First-principles data

Formula  Case  Theory  Remark  Result
bare InP(110) surface  reaction Te (adatom) + P (top layer) → Te (top layer) + P (adatom) (an adatom's exchange into the top layer), 1.47 nm² cell  transition-state theory on r2SCAN+rVV10  not checked against measurements; a lower path may exist  log10 of the rate constant of crossing the barrier in s⁻¹ (400 °C) 0.7; log10 of the rate constant of crossing the barrier in s⁻¹ (550 °C) 2.9; log10 of the rate constant of crossing the barrier in s⁻¹ (700 °C) 4.5
non-crystalline HfO₂ with 6.7 F atoms per square nanometre  etch step *HfF5 + *O + HF(g) + H2O(g) → *HfF5-F + *O-H + H2O(g) (HF splitting its H-F bond over HfF5 and O, with H2O as the proton's relay), at a site where one Hf atom starts bonded to F at 1.89, F at 2.06, F at 2.09, F at 2.15, F at 2.16, O at 1.96 Å, 1.19 nm² cell  transition-state theory on ωB97M-V//r2SCAN+rVV10  not checked against measurements; a barrierless path may exist; a higher saddle may lie on the way; a lower path may exist; one patch of a glass that a learned potential made; one site of one small amorphous model; the products lie above the transition state; the saddle may be that of another motion; the surface is metastable, as it has a lower form  log10 of the rate constant of crossing the barrier in s⁻¹ (from the adsorbed state, 25 °C) -0.2; log10 of the rate constant of crossing the barrier in s⁻¹ (from the adsorbed state, 250 °C) 5.8; log10 of the rate constant of crossing the barrier in s⁻¹ (from the adsorbed state, 600 °C) 8.9
Si(110) surface with all other surface sites capped by H  reaction SiH3CH3(g) → SiH2CH3* + H* (dissociative adsorption) at two bonded surface atoms (bare Ge and bare Ge), 1.25 nm² cell  transition-state theory on r2SCAN+rVV10  this method missed its lab check on barriers  log10 of the rate constant of crossing the barrier in s⁻¹ (from the adsorbed state, 800 °C) 8.8; log10 of the rate constant of crossing the barrier in s⁻¹ (from the adsorbed state, 1000 °C) 9.3
otherwise clean pseudomorphic Si₀.₇₅Ge₀.₂₅(001)-2×1 on Si (−1.0% in-plane strain)  reaction H* + H* → H2(g) (recombinative desorption) at neighbouring atoms of two dimers in one row (Ge-H and Ge-H), 2.36 nm² cell  transition-state theory on HSE06-D3(BJ)//r2SCAN+rVV10  r2SCAN+rVV10 missed its lab check on barriers; one random arrangement of the alloy  log10 of the rate constant of crossing the barrier in s⁻¹ (400 °C) 2.6; log10 of the rate constant of crossing the barrier in s⁻¹ (600 °C) 5.1; log10 of the rate constant of crossing the barrier in s⁻¹ (800 °C) 6.6; log10 of the rate constant of crossing the barrier in s⁻¹ (1000 °C) 7.7
α-cristobalite SiO₂(101) with 4.9 × 10¹⁴ NH₂ groups per cm²  reaction N-H* + Zr(NMe2)4 → N-Zr(NMe2)3* + HNMe2 (first ligand exchange), 1.63 nm² cell  transition-state theory on ωB97M-V//r2SCAN+rVV10  r2SCAN+rVV10 missed its lab check on barriers; the products lie above the transition state; the surface is metastable, as it has a lower form  log10 of the rate constant of crossing the barrier in s⁻¹ (from the adsorbed state, 100 °C) 6.8; log10 of the rate constant of crossing the barrier in s⁻¹ (from the adsorbed state, 200 °C) 8.1; log10 of the rate constant of crossing the barrier in s⁻¹ (from the adsorbed state, 300 °C) 9.0; log10 of the rate constant of crossing the barrier in s⁻¹ (from the adsorbed state, 400 °C) 9.6
β-Si₃N₄(0001) surface with 6.0 NH₂/nm² and 6.0 NH/nm²  reaction N-Hf(C5H5)(NMe2)2* + NH3 + NH3 → N-Hf(C5H5)(NH2)(NMe2)* + HNMe2 + NH3 (co-reactant's ligand exchange; following N-H* + HfCp(NMe2)3 → N-Hf(C5H5)(NMe2)2* + HNMe2; the grafted Hf is bonded to one NH of the surface), 1.50 nm² cell  transition-state theory on r2SCAN+rVV10  this method missed its lab check on barriers  log10 of the rate constant of crossing the barrier in s⁻¹ (from the adsorbed state, 100 °C) 0.3; log10 of the rate constant of crossing the barrier in s⁻¹ (from the adsorbed state, 200 °C) 2.4; log10 of the rate constant of crossing the barrier in s⁻¹ (from the adsorbed state, 300 °C) 3.8; log10 of the rate constant of crossing the barrier in s⁻¹ (from the adsorbed state, 400 °C) 4.8
dimerized silicon (100)-(2×1) whose dimers each carry one hydrogen atom and one OH group, the latter always on the same side of the row  reaction O-H* + BCl3 → O-BCl2* + HCl (first ligand exchange), 1.18 nm² cell  transition-state theory on rev-vdW-DF2//r2SCAN+rVV10  r2SCAN+rVV10 missed its lab check on barriers  log10 of the rate constant of crossing the barrier in s⁻¹ (from the adsorbed state, 400 °C) 6.5
clean Si(001)-(2×1) with a top layer of Ge  reaction Sn (adatom) + Ge (top layer) → Sn (top layer) + Ge (adatom) (an adatom's exchange into the top layer), 2.36 nm² cell  transition-state theory on rev-vdW-DF2//r2SCAN+rVV10  not checked against measurements; a spin crossing wasn't calculated; its electronic state is in doubt  log10 of the rate constant of crossing the barrier in s⁻¹ (400 °C) 5.6; log10 of the rate constant of crossing the barrier in s⁻¹ (600 °C) 7.3; log10 of the rate constant of crossing the barrier in s⁻¹ (800 °C) 8.3; log10 of the rate constant of crossing the barrier in s⁻¹ (1000 °C) 9.0
Cu(100) with a terrace F coverage of 1.0 nm⁻²  etch step *Cu + *F → CuF(g) (the Cu is an adatom, and takes F from the terrace), 1.01 nm² cell  transition-state theory on r2SCAN+rVV10  not checked against measurements; a higher saddle may lie on the way; the products lie above the transition state  log10 of the rate constant of crossing the barrier in s⁻¹ (25 °C) 9.2; log10 of the rate constant of crossing the barrier in s⁻¹ (250 °C) 10.7; log10 of the rate constant of crossing the barrier in s⁻¹ (600 °C) 11.5
Mo(110) clean surface  reaction SiH3(NiPr2) → SiH3* + NiPr2* (dissociative adsorption), 1.12 nm² cell  transition-state theory on rev-vdW-DF2//r2SCAN+rVV10  r2SCAN+rVV10 missed its lab check on barriers; a lower path may exist  log10 of the rate constant of crossing the barrier in s⁻¹ (from the adsorbed state, 100 °C) 8.1; log10 of the rate constant of crossing the barrier in s⁻¹ (from the adsorbed state, 200 °C) 9.2; log10 of the rate constant of crossing the barrier in s⁻¹ (from the adsorbed state, 300 °C) 9.9; log10 of the rate constant of crossing the barrier in s⁻¹ (from the adsorbed state, 400 °C) 10.4
(100) surface of HfF₄  ligand transfer F* + SiCl(CH3)3 → Cl* + SiF(CH3)3, which hands Cl to a top Hf atom (originally bonded to 6 F), 1.52 nm² cell  transition-state theory on rev-vdW-DF2//r2SCAN+rVV10  r2SCAN+rVV10 missed its lab check on barriers  log10 of the rate constant of crossing the barrier in s⁻¹ (from the adsorbed state, 150 °C) 1.4; log10 of the rate constant of crossing the barrier in s⁻¹ (from the adsorbed state, 250 °C) 3.5; log10 of the rate constant of crossing the barrier in s⁻¹ (from the adsorbed state, 350 °C) 5.0
AlN(0001) with adsorbed H  reaction NH3(g) + H* → NH2* + H2(g) (exchange with a surface group; the molecule's H atom bonds to the surface group's H atom, and the rest of the molecule stays on the surface) at a surface Al atom, H on three top atoms in four, 1.00 nm² cell  transition-state theory on rev-vdW-DF2//r2SCAN+rVV10  not checked against measurements  log10 of the rate constant of crossing the barrier in s⁻¹ (from the adsorbed state, 1100 °C) 8.5; log10 of the rate constant of crossing the barrier in s⁻¹ (from the adsorbed state, 1350 °C) 9.3; log10 of the rate constant of crossing the barrier in s⁻¹ (from the adsorbed state, 1600 °C) 9.8
(110) surface of CuCl  ligand transfer Cl* + Hacac → acac* + HCl, which hands acac to a top Cu atom (originally bonded to 3 Cl), 1.60 nm² cell  transition-state theory on HSE06-D3(BJ)//r2SCAN+rVV10  r2SCAN+rVV10 missed its lab check on barriers; a lower path may exist; the products lie above the transition state; the whole slab distorted, so it may not be the real surface  log10 of the rate constant of crossing the barrier in s⁻¹ (from the adsorbed state, 150 °C) -9.9; log10 of the rate constant of crossing the barrier in s⁻¹ (from the adsorbed state, 250 °C) -5.3; log10 of the rate constant of crossing the barrier in s⁻¹ (from the adsorbed state, 350 °C) -2.1
fluorinated β-Ga₂O₃(010) with 11.6 F/nm²  ligand transfer F* + AlH(CH3)2 → H* + AlF(CH3)2, which hands H to a top Ga atom (originally bonded to 3 F and 2 O), 1.37 nm² cell  transition-state theory on r2SCAN+rVV10  this method missed its lab check on barriers; a lower path may exist; the products lie above the transition state; the surface is metastable, as it has a lower form  log10 of the rate constant of crossing the barrier in s⁻¹ (from the adsorbed state, 150 °C) 6.8; log10 of the rate constant of crossing the barrier in s⁻¹ (from the adsorbed state, 250 °C) 7.9; log10 of the rate constant of crossing the barrier in s⁻¹ (from the adsorbed state, 350 °C) 8.7
Re(0001) with a terrace F coverage of 8.6 nm⁻²  etch step *ReF5 + *F → ReF6(g) (the Re is an adatom, and takes F from the terrace), 1.05 nm² cell  transition-state theory on r2SCAN+rVV10  not checked against measurements; the products lie above the transition state  log10 of the rate constant of crossing the barrier in s⁻¹ (25 °C) -13.0; log10 of the rate constant of crossing the barrier in s⁻¹ (250 °C) -2.1; log10 of the rate constant of crossing the barrier in s⁻¹ (600 °C) 3.7
Ir(111) with 3.9 Br per nm² on its terrace  etch step *IrBr + *Br → IrBr2(g) (the Ir is an adatom, and takes Br from the terrace), 1.02 nm² cell  transition-state theory on r2SCAN+rVV10  not checked against measurements; the products lie above the transition state  log10 of the rate constant of crossing the barrier in s⁻¹ (25 °C) 11.6; log10 of the rate constant of crossing the barrier in s⁻¹ (250 °C) 11.9; log10 of the rate constant of crossing the barrier in s⁻¹ (600 °C) 12.1